Computed values

According to PBEsol, stannous telluride in P63/mmc, no. 194 has a Debye temperature from elastic constants of 186.5 K. Measurements on SnTe (phase not stated) find a Debye temperature of 141 K (85 to 250 K, from 125Te recoil-free fraction, Debye model, Mössbauer recoil-free fraction).

At the PBEsol level, CdMg5S5Se in P3m1, no. 156 shows a Debye temperature from elastic constants of 288.1 K.

At the r2SCAN level, La4Cd4SiGe3 in C2, no. 5 shows a Debye temperature from elastic constants of 274.2 K.

At the PBEsol level, Ta5Pb in Cmmm, no. 65 shows a Debye temperature from elastic constants of 250.8 K.

According to LDA, Rb2HCl in P4/mmm, no. 123 has a Debye temperature from elastic constants of 188.3 K.

At the PBEsol level, LiLu2NbO6 in P21/c, no. 14 shows a Debye temperature from elastic constants of 402.3 K.

According to r2SCAN, TaCu5 in Cmmm has a Debye temperature from elastic constants of 301.8 K.

According to HSE06, MgScS2 in R-3m, no. 166 has a Debye temperature from elastic constants of 548.9 K.

According to r2SCAN, AgSeO3 in P21/m, no. 11 has a Debye temperature from elastic constants of 347.4 K.

According to PBEsol, TaAg2 in Immm has a Debye temperature from elastic constants of 258.8 K.

At the PBEsol level, thallium(I) hexafluoroantimonate in R-3m, no. 166 (initial symmetry C2/m) shows a Debye temperature from elastic constants of 150.0 K.

According to PBEsol, TiMnFePt in Pmmm, no. 47 has a Debye temperature from elastic constants of 349.3 K.

According to HSE06, V5In in Cmmm has a Debye temperature from elastic constants of 478.4 K.

At the PBEsol level, W4Ru5Ag in C2/m, no. 12 shows a Debye temperature from elastic constants of 413.4 K.

At the r2SCAN level, AgCa2AlTe4 in I-42m shows a Debye temperature from elastic constants of 102.1 K.

At the PBEsol level, Ta4V3CrFe4 in P2/m, no. 10 shows a Debye temperature from elastic constants of 389.8 K.